Simulation summary

TASK run on a Si vacancy with N in place of C beside it near the interface of SiO2 on the polar faces of 4H-SiC, 3.2 Å into the 4H-SiC from interface 1, the Si face, (0001), of 4H-SiC against SiO2 (remark: one site in one model; a metastable level in HSE06; the defect moves or rebonds away from this site; includes a wider rearrangement of the stack; its rebonding leaves an atom further out short of a bond; the same calculation in HSE06 missed its lab check) finished: transition level above valence band of 4H-SiC (+3/+2) = 0.27 eV, transition level above valence band of 4H-SiC (+2/+1) = 0.33 eV